With r2SCAN+rVV10, we obtain for AlCl3-adsorbed hydroxylated anatase TiO2 (001) surface, 4.7 terminal OH groups/nm² (not dissociated, surface concentration 0.78E14 cm-2) (remark: not checked against measurements; the real surface's reconstruction is left out; counts from the monomer, though the vapour can be largely dimers) an adsorption energy (negative if bound) of -2.22 eV.

Calculations on NH2/fluorinated m-HfO2(-111) (18.3 F nm⁻²) (not dissociated, surface concentration 0.76E14 cm-2) with r2SCAN+rVV10 (remark: not checked against measurements; the surface is metastable, as it has a lower form; a bond of the surface opens) yield an adsorption energy (negative if bound) of -1.18 eV.

Calculations on HF/Si(100)-p(2×2), clean surface with buckled dimers (not dissociated, surface concentration 0.85E14 cm-2) with RPBE-D3//r2SCAN+rVV10 (remark: the same calculation in r2SCAN+rVV10 missed its lab check; at best metastable, as a reacted form is lower in r2SCAN+rVV10) yield an adsorption energy (negative if bound) of -0.19 eV.

Calculations on Ru(EtCp)2 adsorbed on Ru(10-15) precovered with 1.2 (EtCp) per nm² (surface cell area 1.69 nm²) with rev-vdW-DF2 (remark: this method missed its lab check on clean surfaces; an adsorbed state may be short-lived) yield an adsorption energy (negative if bound) of -2.22 eV and a change in adsorption energy from the clean surface (positive if weaker) of 0.86 eV.

With RPBE-D3//r2SCAN+rVV10, we obtain for HCl on InP(100)(2×2) terminated by P dimers carrying one H per dimer (not dissociated, surface concentration 0.72E14 cm-2) (remark: not checked against measurements) an adsorption energy (negative if bound) of -0.37 eV.

With HSE06-D3//r2SCAN+rVV10, we obtain for NH adsorbate on the (0001) surface of α-quartz SiO2 with a geminal silanol coverage of 9.7 per nm² (not dissociated, surface concentration 0.70E14 cm-2) (remark: the same calculation in r2SCAN+rVV10 missed its lab check; at best metastable, as a reacted form is lower in r2SCAN+rVV10) an adsorption energy (negative if bound) of -0.35 eV.

Calculations on the TiI3/TiSi2(021) adsorption system (C49 phase, Si outermost layer, axes ordered a < c < b) with r2SCAN+rVV10//rev-vdW-DF2 (remark: the same calculation in rev-vdW-DF2 missed its lab check) yield an adsorption energy (negative if bound) of -2.84 eV and a formation energy (against Ti(s), HI(g) and H2(g)) of -5.67 eV.

With r2SCAN+rVV10, we obtain for MeCHO adsorbed on hydroxylated monoclinic ZrO2(-111), with 4.5 bridging OH per nm² (coverage 0.75 per nm², intact) (remark: not checked against measurements; a bond of the surface opens) an adsorption energy (negative if bound) of -1.35 eV.

With rev-vdW-DF2//r2SCAN+rVV10, we obtain for hexafluoroacetylacetone (enol) adsorbed on β-Si3N4(0001) with 6.0 NH2 and 6.0 NH per nm² (coverage 0.67 per nm², intact) (remark: not checked against measurements; at best metastable, as a reacted form is lower in r2SCAN+rVV10) an adsorption energy (negative if bound) of -0.45 eV.

With rev-vdW-DF2, we obtain for H2 adsorbed on a bare NiSi(010) slab, Pnma convention with the shortest lattice constant along b (not dissociated, surface concentration 0.89E14 cm-2) (remark: not checked against measurements; may include a relaxation of the slab itself; the thin slab distorts; the surface is metastable, as it has a lower form) an adsorption energy (negative if bound) of -0.17 eV.

Calculations on Hf(NEtMe)4 adsorbed on fluorinated α-Al2O3(0001), with 15.3 bridging F per nm² (coverage 0.73 per nm², intact) with rev-vdW-DF2//r2SCAN+rVV10 (remark: not checked against measurements) yield an adsorption energy (negative if bound) of -0.64 eV.

Calculations on SiH2Cl2 adsorbed on fluorinated bixbyite In2O3(111) with 3.4 bridging F per nm² (not dissociated, surface concentration 0.56E14 cm-2) with HSE06-D3//r2SCAN+rVV10 (remark: not checked against measurements; partly dissociated, with a bond stretched by over 18%; at best metastable, as a reacted form is lower in r2SCAN+rVV10; a bond of the surface opens) yield an adsorption energy (negative if bound) of -1.58 eV.

Calculations on CH3F adsorbed on Rh(211) with RPBE//rev-vdW-DF2 (remark: the same calculation in rev-vdW-DF2 missed its lab check) yield an adsorption energy (negative if bound) of 0.06 eV and a formation energy (against CH4(g), HF(g) and H2(g)) of 1.27 eV.

With RPBE//rev-vdW-DF2, we obtain for Mo((CH3)3CN)2(N(CH3)2)2 adsorbed on Mo(110) precovered with 3.4 C2H5 per nm² (surface cell area 1.75 nm²) (remark: the same calculation in rev-vdW-DF2 missed its lab check on clean surfaces; the layer rearranges into a higher form than its reference, and a lower one may exist) an adsorption energy (negative if bound) of 2.95 eV and a change in adsorption energy from the clean surface (positive if weaker) of 3.38 eV.

With vdW-DF2, we obtain for MeSH adsorbed on TiN(111), with a full layer of NH in the places of the next N (not dissociated, surface concentration 1.08E14 cm-2) (remark: not checked against measurements; an idealized termination) an adsorption energy (negative if bound) of -0.29 eV.

Calculations on WO2Cl2(ads) on clean Cu(111) (not dissociated, surface concentration 1.14E14 cm-2) with r2SCAN+rVV10 (remark: this method missed its lab check; at best metastable, as a reacted form is lower in r2SCAN+rVV10) yield an adsorption energy (negative if bound) of -0.75 eV.

With ωB97M-V//r2SCAN+rVV10, we obtain for RuCp2 adsorbed on bare Si0.5Ge0.5(100), with buckled dimers (p(2×2)) (not dissociated, surface concentration 0.82E14 cm-2) (remark: the same calculation in r2SCAN+rVV10 missed its lab check; partly dissociated, with a bond stretched by over 18%; one random arrangement of the alloy) an adsorption energy (negative if bound) of -1.74 eV.

With r2SCAN+rVV10//rev-vdW-DF2, we obtain for adsorbed SiHI3 on the Ru/Si-terminated (110) surface of CsCl-type RuSi (remark: the same calculation in rev-vdW-DF2 missed its lab check) an adsorption energy (negative if bound) of -1.25 eV and a formation energy (against HI(g), SiH4(g) and H2(g)) of -3.35 eV.